trigonal BaO6OsTe (P312); GGA-PBEsol; largest spin moment on one atom: 1.515 μB
monoclinic Co2GeMoSi2Ti3 (Pm); DFT-LDA; computed band gap: 0.00 eV
tetragonal IrRh9Ti2 (P4/mmm), neutral Ti vacancy defect, 48-atom cell; GGA-PBEsol; density of states within about 0.4 eV of the Fermi level: 0.958 states/eV per atom
hexagonal AsLaPd (11-20) surface (P63/mmc), 4.4 Å film; PET-OMAD-S (machine-learned potential); surface energy: 1.11 J/m²
tetragonal AgIn2SbTe2 (I-4m2); HSE06 hybrid DFT; computed band gap: 0.46 eV
tetragonal As2BaCrCu (I-4m2); r2SCAN meta-GGA; density of states within about 0.4 eV of the Fermi level: 0.382 states/eV per atom; spin polarisation near the Fermi level: 95.33 %; largest spin moment on one atom: 3.217 μB
Rb2NaCrF6 (Fm-3m), (110) surface, 11.9 Å film; GGA-PBEsol; net moment: 0.30 μB per atom
tetragonal Ba2CuO6U (I4/m), F at the O position (4-fold site), 1 in 18; GGA-PBEsol; lattice constant a: 5.756 Å; lattice constant c: 8.884 Å; mean distance from the doped site to its 2 nearest neighbours: 2.218 Å; change in volume per atom: 1.146 %